Compound  Symmetry  Theory  Average volume per atom [Å³/atom]
SrPdGa2  R-3m  SevenNet-0 (machine-learned potential)  23
La4Pd2Ag5  P2/m  MACE-MPA-0 (machine-learned potential)  25
Ba3Mg3In2Ga  P-62m  PBEsol  31
ThCr2Si2-type SmCo2Si2  -  r²SCAN  15